Calculated properties

| Compound | System | Method | Remark | Desorption energy (E_des) of the etch product [eV] |
|---|---|---|---|---|
| fluorinated (-111) facet of m-ZrO2 carrying 18.0 F per square nanometre | reaction Zr(C2H5)2* + 2 F* → Zr vacancy + ZrF2(C2H5)2(g) at a top Zr atom (originally bonded to already come out onto the surface, 6.4 Å from its site, and has 6 F), 1.33 nm² cell of a rebuilt version of the surface | ωB97M-V//r²SCAN+rVV10 | not checked against measurements; the surface has many rebuilt forms, and lower ones may exist; the surface is metastable, as it has a lower form | 2.61 |
| α-PdCl2 (110) | reaction Pd(PMe3)* + 2 Cl* → Pd vacancy + PdCl2(PMe3)(g) at a top Pd atom (originally bonded to 4 Cl), lateral cell area of 1.55 nm² | RPBE//r²SCAN+rVV10 | not checked against measurements | 0.56 |
| F-terminated bixbyite In2O3(111) (3.4 F nm⁻²) | reaction InCl3* → In vacancy + InCl3(g) at a top In atom (originally bonded to 3 O and 3 F), lateral cell area of 1.78 nm² | RPBE//r²SCAN+rVV10 | not checked against measurements; a state may be metastable | 2.57 |
| Mo(110) with an adatom | reaction Mo(hfac)3* → Mo(hfac)3(g) at the added Mo atom (originally bonded to 4 Mo), lateral cell area of 1.75 nm² | rev-vdW-DF2//r²SCAN+rVV10 | not checked against measurements; a state may be metastable; crowded by its periodic images; its electronic state is in doubt | 8.21 |
| β-ZrF4(100) with one added ZrF4 unit | reaction Zr(OCH3)* + 3 F* → ZrF3(OCH3)(g) at the added Zr atom (originally bonded to 6 F), 1.54 nm² cell | rev-vdW-DF2//r²SCAN+rVV10 | not checked against measurements; a state may be metastable | 1.64 |
| δ-ZnCl2(100) | reaction Zn(CH3)* + Cl* → Zn vacancy + ZnCl(CH3)(g) at a top Zn atom (originally bonded to 4 Cl), 1.82 nm² cell | r²SCAN+rVV10 | not checked against measurements; a state may be metastable | 1.76 |
| NiCl2(10-14) with an extra NiCl2 formula unit | reaction Ni(acac)* + Cl* → NiCl(acac)(g) at the added Ni atom (originally bonded to 4 Cl), lateral cell area of 1.44 nm² | r²SCAN+rVV10 | not checked against measurements | 1.95 |
| CoCl2(10-14) with an extra CoCl2 formula unit | reaction Co(py)* + 2 Cl* → CoCl2(py)(g) (py = pyridine) at the added Co atom (originally bonded to 4 Cl), lateral cell area of 1.49 nm² | RPBE//r²SCAN+rVV10 | not checked against measurements; its electronic state is in doubt | 0.37 |
| FeCl2(10-14) slab | reaction Fe(acac)* + Cl* → Fe vacancy + FeCl(acac)(g) at a top Fe atom (originally bonded to 5 Cl), lateral cell area of 1.50 nm² | rev-vdW-DF2//r²SCAN+rVV10 | not checked against measurements; includes a rearrangement of the surface; its electronic state is in doubt; the vacancy's form may be peculiar to r2SCAN+rVV10 | 1.00 |
| amorphous AlOF | reaction Al(C2H5)* + 2 F* → Al vacancy + AlF2(C2H5)(g) at a top Al atom (originally bonded to 4 F and 2 O), in a rebuilt form of the surface, 1.39 nm² cell | HSE06-D3(BJ)//r²SCAN+rVV10 | not checked against measurements; one site of one small amorphous model | 5.00 |
| pristine NiO(100) surface | reaction Ni(CH3COO)2* + 2 H* (on O) → Ni vacancy holding 2 H + Ni(CH3COO)2(g) at a top Ni atom (originally bonded to 5 O), lateral cell area of 1.38 nm² | r²SCAN+rVV10 | not checked against measurements; a structure isn't fully relaxed; another spin state is close in energy | 3.27 |
| HfF4(100) | reaction Hf(SCH3)3* + F* → Hf vacancy + HfF(SCH3)3(g) at a top Hf atom (originally bonded to 6 F), 1.52 nm² cell | ωB97M-V//r²SCAN+rVV10 | not checked against measurements; a state may be metastable | 4.23 |
| α-AlF3(01-12) at its fivefold site | reaction Al(CO)2* + 3 F* → Al vacancy + AlF3(CO)2(g) at a top Al atom (originally bonded to 5 F), 1.92 nm² cell | rev-vdW-DF2//r²SCAN+rVV10 | not checked against measurements; a state may be metastable | 2.91 |
| amorphous Al2O3 with 7.2 F per nm² | reaction Al(CH3)* + 2 F* → Al vacancy + AlF2(CH3)(g) at a top Al atom (originally bonded to 2 O and 2 F), 1.11 nm² cell | HSE06-D3(BJ)//r²SCAN+rVV10 | not checked against measurements; one patch of a glass that a learned potential made; the surface is metastable, as it has a lower form | 3.10 |
| HfF4(100) slab | reaction Hf(CF3COO)3* + F* → Hf vacancy + HfF(CF3COO)3(g) at a top Hf atom (originally bonded to 6 F), lateral cell area of 1.52 nm² | RPBE//r²SCAN+rVV10 | not checked against measurements | 0.54 |
| bare β-Ga2O3(010) | reaction GaCl3(PMe3)2* + 3 H* (on O) → Ga vacancy holding 3 H + GaCl3(PMe3)2(g) at a top Ga atom (originally bonded to 3 O), 1.37 nm² cell | ωB97M-V//r²SCAN+rVV10 | not checked against measurements; a state may be metastable; the surface is metastable, as it has a lower form | 3.17 |
| GaF3(01-12) with an extra GaF3 formula unit | reaction Ga(acac)2* + F* → GaF(acac)2(g) at the added Ga atom (originally bonded to 6 F), lateral cell area of 2.01 nm² | HSE06-D3(BJ)//r²SCAN+rVV10 | not checked against measurements; a state may be metastable | 3.15 |
| F-terminated bixbyite Y2O3(111) (3.1 F nm⁻²) | reaction Y(acac)2* + F* → Y vacancy + YF(acac)2(g) at a top Y atom (originally bonded to 3 O and 3 F), lateral cell area of 1.94 nm² | ωB97M-V//r²SCAN+rVV10 | not checked against measurements; a state may be metastable | 7.39 |
| LaCl3(10-10) | reaction La(hfac)2* + Cl* → La vacancy + LaCl(hfac)2(g) at a top La atom (originally bonded to 8 Cl), 1.96 nm² cell | HSE06-D3(BJ)//r²SCAN+rVV10 | not checked against measurements | 4.23 |
| fluorinated wz-ZnO(10-10), 11.9 F nm⁻² | reaction Zn(hfac)2* → Zn vacancy + Zn(hfac)2(g) at a top Zn atom (originally bonded to 4 F and 1 O), lateral cell area of 1.34 nm² | rev-vdW-DF2//r²SCAN+rVV10 | not checked against measurements; a structure isn't fully relaxed; the surface is metastable, as it has a lower form | 1.56 |
| chlorinated monoclinic HfO2(-111), with 9.2 Cl per nm² | reaction Hf(OCH3)* + 3 Cl* → Hf vacancy + HfCl3(OCH3)(g) at a top Hf atom (originally bonded to 4 O and 3 Cl), 1.31 nm² cell | ωB97M-V//r²SCAN+rVV10 | not checked against measurements; includes the strain of a crowded layer; may include a rearrangement of the surface | 2.46 |
| Ru(0001) with an adatom | reaction Ru(acac)3* → Ru(acac)3(g) at the added Ru atom (originally bonded to 3 Ru), lateral cell area of 1.57 nm² | r²SCAN+rVV10 | not checked against measurements; crowded by its periodic images; its electronic state is in doubt | 4.42 |
| YF3(010) slab | reaction Y(acac)2* + F* → Y vacancy + YF(acac)2(g) at a top Y atom (originally bonded to 8 F), lateral cell area of 1.66 nm² | r²SCAN+rVV10 | not checked against measurements; a state may be metastable | 5.35 |
| bare MgO(100) | reaction Mg(OCH3)2* + 2 H* (on O) → Mg vacancy holding 2 H + Mg(OCH3)2(g) at a top Mg atom (originally bonded to 5 O), 1.41 nm² cell | RPBE//r²SCAN+rVV10 | not checked against measurements; a state may be metastable | 2.47 |